First-principles data

We ran rev-vdW-DF2 on the band of the Si-O stretch of OH bonded to Si (mixed with the motion of the slab's own bonds; one mode per cell) at the reacting site before the step La-O-H* + Hf(NMe2)4 → La-O-Hf(NMe2)3* + HNMe2 (earlier: LaCp3 binds at O-H and loses Cp as CpH, then H2O replaces the grafted group's Cp with OH, releasing CpH (twice)) on α-cristobalite SiO2(101) with 4.9 single silanols per nm² (1.6 nm² cell) (remark: other bonds also changed, which the equation doesn't show) and found that its average length of the stretching bonds is 1.630 Å.
We ran PBEsol on the band of the Ga-O stretch of O bonded to Ga, Hf, In and Zn (mixed with the Zn-O stretch of O bonded to Ga, Hf, In and Zn; one mode per cell) at the reacting site after the step O-HfCl3* + H2O → O-HfCl2(OH)* + HCl (earlier: HfCl4 binds at O-H and loses Cl as HCl) on amorphous InGaZnO₄ surface carrying 6.9 × 10¹⁴ OH/cm² (simulation cell of 1.2 nm²) (remark: one small patch, and a learned potential made the glass; other bonds also changed, which the equation doesn't show; the product may have lower forms) and found that its average length of the stretching bonds is 1.944 Å.